DFT results

Formula, Symmetry, Case, experimental value, Theory, Remark, Result
CaCoGe, Pnma, at 6 GPa, -, LDA, -, density of states within about 0.4 eV of the Fermi energy 0.721 states/eV per atom
CaV2O4, Pnma, -, -, optB88-vdW, "doubtful: the average over energy may be far from the value at the Fermi level itself, and can even change the other way", density of states within about 0.4 eV of the Fermi energy 0.548 states/eV per atom
Cu6MgGe, Cmmm, Cmmm order, -, MS-B86bl, -, density of states within about 0.4 eV of the Fermi energy 0.256 states/eV per atom
Ti10SeS7, P1, lattice parameters set to Pt10SeS7 values, -, r2SCAN, -, density of states within about 0.4 eV of the Fermi energy 0.855 states/eV per atom
Ti6C5S, C2/m, at 3 GPa, -, OFR2, -, density of states within about 0.4 eV of the Fermi energy 0.299 states/eV per atom
NbMn8Fe3, P3m1, -, -, N12, -, density of states within about 0.4 eV of the Fermi energy 1.395 states/eV per atom; spin polarisation of the electronic states near the Fermi level -3.65 %; largest local magnetic moment (spin contribution) 1.739 μ_B
V2W2S7Te, P3m1, -, -, r2SCAN+D3(BJ), -, density of states within about 0.4 eV of the Fermi energy 0.187 states/eV per atom; spin polarisation of the electronic states near the Fermi level -46.70 %; largest local magnetic moment (spin contribution) 1.000 μ_B
Cr3Mo3Si2, R-3, external pressure of 7.5 GPa, -, BLYP, -, density of states within about 0.4 eV of the Fermi energy 0.661 states/eV per atom
W6Ni7, R-3m, (0001) plane strained biaxially by +1%, -, PBEsol, -, density of states within about 0.4 eV of the Fermi energy 1.092 states/eV per atom; strain energy Es 4.414 meV atom⁻¹; mean in-plane stress (negative in compression) 5.529 GPa
Y4Co2Sn5, C2/m, "+1% biaxial strain in the (010) plane, other dimensions held", -, PBEsol, -, density of states within about 0.4 eV of the Fermi energy 0.679 states/eV per atom; strain energy Es 2.742 meV atom⁻¹; mean in-plane stress (negative in compression) 1.855 GPa
LaMnAl6, P4/mmm, FM spin arrangement, -, MS-B86bl, -, density of states within about 0.4 eV of the Fermi energy 0.391 states/eV per atom; spin polarisation of the electronic states near the Fermi level -33.38 %; largest local magnetic moment (spin contribution) 2.776 μ_B
Ti2Mo8AlNi, P-1, -, -, HISS, -, density of states within about 0.4 eV of the Fermi energy 0.654 states/eV per atom
Sn2Cd6Se6TeS, Imm2, lattice parameters set to Sn2Ge6Se6TeS values, -, optPBE-vdW, -, density of states within about 0.4 eV of the Fermi energy 0.155 states/eV per atom
Nb2SeS, Cm, -, -, r2SCAN, -, "density of states within about 0.4 eV of the Fermi energy 0.615 states/eV per atom; E_rel (reference: Pmm2 ordering, 25% unlike pairs) -0.887 meV atom⁻¹"
MnS2, Fd-3m, lattice parameters set to TiS2 values, "unstrained MnS2 (pyrite, Pa-3): ordered moment 5 μB (for Mn)", LDA (VWN), -, density of states within about 0.4 eV of the Fermi energy 0.366 states/eV per atom; spin polarisation of the electronic states near the Fermi level -18.78 %; largest local magnetic moment (spin contribution) 2.847 μ_B
YZnSb, P63/mmc, -, -, PBEsol, -, density of states within about 0.4 eV of the Fermi energy 0.522 states/eV per atom
BiSb3S6, C2/c, -, -, PBEsol, "doubtful: the cells may differ in a second way, such as a distortion that only some of them made, so their differences needn't come from the stated change", density of states within about 0.4 eV of the Fermi energy 0.335 states/eV per atom
Ni4Mo3WS16, C2, -, -, PBEsol, -, density of states within about 0.4 eV of the Fermi energy 0.564 states/eV per atom
TaPt3Se6Te2, P3m1, -, -, SOGGA, -, density of states within about 0.4 eV of the Fermi energy 0.439 states/eV per atom
UPd2Sn2, I4/mmm, -, -, r2SCAN, -, density of states within about 0.4 eV of the Fermi energy 0.851 states/eV per atom; largest local magnetic moment (spin contribution) 2.813 μ_B
Mg3CuTi4N8, P1, -, -, r2SCAN, -, density of states within about 0.4 eV of the Fermi energy 0.071 states/eV per atom
MnNi12Ag3, P4/mmm, -, -, r2SCAN, -, density of states within about 0.4 eV of the Fermi energy 0.994 states/eV per atom; spin polarisation of the electronic states near the Fermi level -63.75 %; largest local magnetic moment (spin contribution) 3.550 μ_B
Pd9AgBi2, P4/mmm, external pressure of 8 GPa, -, HSE06, -, density of states within about 0.4 eV of the Fermi energy 0.371 states/eV per atom
HfPb, Cmcm, -, -, optB88-vdW, -, density of states within about 0.4 eV of the Fermi energy 0.592 states/eV per atom; Γ-point frequency of the computational cell's topmost phonon branch 143.3 cm^-1